At the r²SCAN+U, averaged at 300 K level, In3Cr5O12 (space group I213) shows a mean hole mass of 24.36 mₑ.